DFT results

BeS2 (Cccm), under biaxial strain of +4.5% in the (001) plane, other dimensions fixed
functional: SCAN
effective mass of electrons: 0.31 m0

ordered ScAl0.5Ga0.5O3 (Cm), under biaxial strain of +2.4% in the (010) plane, other dimensions fixed
functional: optB88-vdW
effective mass of electrons: 0.52 m0

WZ aluminum arsenide
functional: LDA
effective mass of electrons: 0.29 m0
lab value: AlAs (F-43m): electron mass 0.34 m_e (300 K, density-of-states, per valley)

willemite-II silicon nitride
functional: GFN1-xTB (tight binding)
effective mass of electrons: 0.76 m0
lab value: Si3N4 (amorphous): electron mass 0.5 m_e (film, approximate value)

SrC2N2S2 (C2/c)
functional: GLLB-SC
remark: doubtful
effective mass of electrons: 1.71 m0

In2GeSiO7 (Cm)
functional: mBJ
effective mass of electrons: 0.40 m0

SnGe3Se3Te (Pm), +1.5% uniaxial strain along [010]
functional: rev-vdW-DF2
effective mass of electrons: 0.24 m0

Sb2SSeI2 (Pmn21), -3% biaxial strain in the (001) plane, other dimensions held
functional: PBE+D3(BJ)
effective mass of electrons: 0.26 m0

GeBiSb3Te7 (P3m1)
functional: rVV10
remark: doubtful: the gap is so narrow that the bands may be inverted
effective mass of electrons: 0.10 m0

B2PN (P-4m2), under biaxial strain of -2.4% in the (001) plane, other dimensions fixed
functional: PBEsol
remark: doubtful: the gap is so narrow that the bands may be inverted
effective mass of electrons: 0.18 m0

ordered Cs0.5Na0.5F (R-3m)
functional: PBE
effective mass of electrons: 0.44 m0

indium monoselenide (InSe), two-dimensional (2D) nanosheet, strained +0.75% along both in-plane axes
functional: TPSS
effective mass of electrons: 0.19 m0

CdInAlO4 (R3m), -1% [11-20] uniaxial strain
functional: PBEsol
remark: doubtful: the differences between the cells may be largely numerical noise or rounding
effective mass of electrons: 0.22 m0

ScInGa2O6 (P-3m1), strained +3% in shear between [0001] and [1-100]
functional: LDA
effective mass of electrons: 0.28 m0

YSc6InN8 (Cmmm)
functional: vdW-DF-cx
effective mass of electrons: 0.25 m0

ordered AlP0.4As0.6 (R3m)
functional: PBE
effective mass of electrons: 0.33 m0

TiO2 (P3121)
functional: LDA
effective mass of electrons: 1.16 m0
lab value: TiO2 (anatase, I41/amd): electron mass 1 m_e (approximate)

HfSi7C8 (P3m1)
functional: PBE
effective mass of electrons: 0.49 m0

Si5C4Ge (I-4)
functional: rSCAN
remark: doubtful
effective mass of electrons: 0.26 m0

cubic hafnium oxide (Fm-3m)
functional: SCAN
effective mass of electrons: 0.81 m0

Ge2Bi2Se5 (Cm)
functional: r2SCAN
effective mass of electrons: 0.17 m0

SnSi3O8 (P3), at 1.5 GPa
functional: PBE
effective mass of electrons: 0.75 m0

Al3P2As (P3m1)
functional: PBEsol
effective mass of electrons: 0.32 m0

BiAlO3 (R3m), ε_biax = +1% in the (0001) plane
functional: LDA
effective mass of electrons: 0.26 m0

SiGe5N8 (Pm), +1.5% biaxial strain in the (001) plane, other dimensions held
functional: LDA
effective mass of electrons: 0.29 m0

ordered In0.5Ga0.5S (P63mc)
functional: PBE+D3(BJ)
effective mass of electrons: 0.17 m0

α-sodium disulfide
functional: PBEsol
effective mass of electrons: 0.37 m0

ordered Mg0.875Zn0.125O (P2/m)
functional: PBE+D3(BJ)
effective mass of electrons: 0.33 m0

ordered TlBr0.5Cl0.5 (P4/mmm)
functional: PBE
effective mass of electrons: 0.23 m0

Zn2CdWO6 (Imm2)
functional: r2SCAN
effective mass of electrons: 0.46 m0

calcium metatantalate (CaTa2O6) (P42/mnm)
functional: PBEsol
remark: doubtful
effective mass of electrons: 2.41 m0

lithium bismuthate (LiBiO3) (R3c)
functional: PBEsol
effective mass of electrons: 0.49 m0